| Crystal | Space group | System | Theory | Remark | Result |
|---|---|---|---|---|---|
| cubic ruthenium monosilicide | Pm-3m | vacancy-mediated migration of rhodium, occupying the Ru lattice site, associated with a missing Ru atom | RPBE on r2SCAN geometries | not checked against measurements | solute–vacancy binding enthalpy at 0 K (positive when the pair is bound) 0.18 eV |
| aluminum nitride | - | aluminum-site mercury (HgAl), charge 0, spin 1/2, about C3v symmetry, nucleus: Hg with 4 N at 2.16 to 2.27 Å, part of the defect, 2.27 Å from the atom with the most spin | DD-PBE0 on HSE06 geometries | the isotropic part lacks core polarization | ¹⁹⁹Hg isotropic hyperfine coupling constant A_iso -1295 MHz; anisotropic ¹⁹⁹Hg hyperfine constant b (A∥ = a + 2b) 132 MHz |
| SiH₄ on the Si-terminated (111) surface of NiSi₂ precovered with 9.5 Cl/nm² | - | slab area 1.15 × 10⁻¹⁴ cm² per cell | optB88-vdW//rev-vdW-DF2 | the same calculation in rev-vdW-DF2 missed its lab check on clean surfaces; the surface itself rearranges | adsorption energy, with more negative values meaning stronger binding -0.26 eV; adsorption energy penalty vs. the clean surface (positive = weaker binding) 0.00 eV |
| the reaction CH3CH(CH2)O* → CH3CHCH2* + O* on Si/Ti-terminated Ti5Si3(0001) | - | - | r2SCAN+rVV10//rev-vdW-DF2 | the same calculation in rev-vdW-DF2 missed its lab check; run without spin, with rev-vdW-DF2's change with spin added; the program warned about an electronic state; no saddle, as the path falls straight to the products | peak energy of the proposed reaction pathway with respect to the adsorbed reactant 0.01 eV |
| Hf₂Si₂O₅N₂ in the amorphous state | - | reaction Hf-N + H2 → Hf-H + H-N of one molecule with one Hf-N bond, one 2.05 Å bond picked for low TS energy, with 4 O and 1 N on the attacked Hf and 1 Si and 2 Hf on the leaving N, whose other bonds make 99° and 122° with the reacting bond | r2SCAN on r2SCAN+rVV10 geometries | barely checked against measurements; a learned potential made the glass; probably about 0.2 eV too low, to judge by coupled cluster on molecules; the search is unsure in glasses with a metal; the attacked bond doesn't fully break | transition state energy E_TS (referenced to the free gas and pristine glass) 0.79 eV; activation energy relative to the molecule's lowest-energy state next to the bond 0.23 eV |
| amorphous InZnO_x (In/Zn = 2/1) | - | In atom (bonded to 6 O; 3.67 Å from the defect) at interstitial H (charge -1; as a hydroxyl; nearest metals Zn at 2.3 Å, Zn at 2.4 Å, Zn at 2.7 Å, In at 2.7 Å and In at 3.0 Å) | LAK on r2SCAN geometries | such values missed their lab check, which had only other elements; a learned potential made the glass; it may ionize in a larger cell; metals trap two of the electrons, and in HSE06 such forms are almost never as stable as charge +1 | ¹¹⁵In C_Q -327 MHz |
| H₂O₂/HCl(aq) oxidation of SiF₃-H (Si-H bond) | - | 3 additional explicit water molecules, 1 M preassociated etchant, stepwise oxidation | DLPNO-CCSD(T)/CBS//B3LYP-D4 plus ωB97M-V/SMD solvation | this method missed its lab check | Gibbs free energy of association of the separated reactants into the reactant complex at 25 °C 28.5 kJ mol⁻¹; free energy of the adduct intermediate relative to the isolated reactants at 25 °C 50.5 kJ mol⁻¹; Gibbs energy of the second transition state relative to the separated reactants (Si-O forms, H-O forms, Si-H breaks, O-O breaks and H transfer, 25 °C) 93.2 kJ/mol; ΔG of the product complex vs. separated reactants (25 °C) -440.9 kJ mol⁻¹ |
| bare Mo(110) | - | band of the antisymmetric C-H stretch of CH2 bonded to C and three Mo (one mode per cell) at the reacting site before the step Et* + H* → C2H6 (earlier: C2H6 dissociates at a bond to H), 1.1 nm² cell | r2SCAN+rVV10 | not checked against measurements | infrared band strength per cell for out-of-plane polarisation 0.0 km/mol |